DFT results

DFT-r2SCAN gives Sc3P2Te [P63/mmc] an electrical resistivity due to phonon scattering at 300 K in the direction of highest conductivity, calculated with r²SCAN of 12.53 micro-ohm cm. DFT-r2SCAN predicts that Rh3CuZn4 [I4/mmm] has a formation energy per atom of -0.4 eV per atom. DFT-HSE06 predicts that AgZn2BO4 [I-42m] has a formation energy per atom of -1.5 eV per atom. DFT-r2SCAN predicts that Sc5SeS4 [R-3m] has a r2SCAN resistivity of a square wire of width 8 nm at 300 K, including any spin-orbit correction of 54.1 micro-ohm cm, a τ_Drude (300 K, r2SCAN, SOC-corrected where applicable) of 4.1 fs, a phonon-limited resistivity at 77 K from the Ziman formula (r2SCAN, including any spin-orbit correction) of 7.84 micro-ohm cm, a plasma frequency (r2SCAN, with any SOC correction) of 4.94 eV, a relative increase in electron-phonon resistivity with temperature at 300 K in r²SCAN (spin-orbit correction included, if any) of 0.361 % per K and a ratio of the largest to the smallest principal resistivity of 1.54. DFT-r2SCAN gives Pt2AgGa [P4/mmm] a D_calc of 15.31 g cm⁻³, an energy relative to the most stable decomposition products of 3 meV per atom, a cohesive energy of 4.70 eV per atom and a density of states at the Fermi level of 0.21 per eV per atom. DFT-r2SCAN predicts that Nb4Ni3 [P6/mmm] has a mean atomic volume of 15 A^3/atom. r2SCAN+rVV10 gives brownmillerite-type Sr2In2O5 a D_calc of 5.80 g cm⁻³, an energy relative to the most stable decomposition products of 61 meV per atom and a cohesive energy of 5.02 eV per atom. r2SCAN+rVV10 gives K2Ga3 [I4/mmm] a formation energy per atom of -0.2 eV per atom. r2SCAN+rVV10, with independent particles predicts that In4SbS8 [Cm] has a film extinction coefficient at 193 nm of 1.64 and a n (film, λ = 193 nm) of 2.03. r2SCAN+U predicts that CaCu2O3 [Pmmn] has a mean atomic volume of 12 A^3/atom. DFT-r2SCAN predicts that Fe4Ni5 [I4/mmm] has a spectral bandwidth of optical hyperbolicity of 0.00 eV, a C* value in CIELAB colour space of 2, a CIE L* of 83, a colour coordinate a* of -1, a b* of -2 and a minimum ħω_p over polarizations of 6.29 eV. r2SCAN+rVV10 predicts that VTe5 [Cmcm] has a net magnetic moment μ of 0.0 μ_B/atom.